Crystal, System, Theory, Remark, Initial-state Ga 1s core-level shift (CLS) from the mean Ga binding energy in the defect-free film [eV], "Ga 1s binding energy shift without final-state effects, relative to the same atom in the absence of the defect [eV]"
non-crystalline InGaZnO4 formed by cooling at 3 kelvin per picosecond, "Ga atom (bonded to 5 O and 1 H; to 5 O without the defect; 2.03 Å from the defect) at interstitial H (charge -1; as H on metal; nearest metals Zn at 1.8 Å, Zn at 2.0 Å, Ga at 2.0 Å, Ga at 2.8 Å and Zn at 3.1 Å)", r2SCAN meta-GGA, "not checked against measurements; a learned potential made the glass; usually not the lowest form at this charge; without the cell's charged background, about 0.2 eV higher per unit of positive charge; with the core hole its sign may differ", -0.44, -0.19